First-principles data

KIr2PtGa4 in P4/mmm / DFT-r2SCAN / density 10.04 g/cm³ / energy above competing phases 168 meV/atom / cohesive energy 4.36 eV/atom / states at Fermi level 0.43 per eV per atom
CaAl3 in P6_3/mmc / r2SCAN+rVV10 / density 2.42 g/cm³ / energy above competing phases 75 meV/atom / cohesive energy 3.56 eV/atom / states at Fermi level 0.48 per eV per atom
LiHoTe2 in R-3m / DFT-r2SCAN / density 6.20 g/cm³ / energy above competing phases -29 meV/atom
La4GeSe3 in I4/mmm / DFT-r2SCAN / density 6.15 g/cm³ / energy above competing phases -4 meV/atom / cohesive energy 5.42 eV/atom / states at Fermi level 0.40 per eV per atom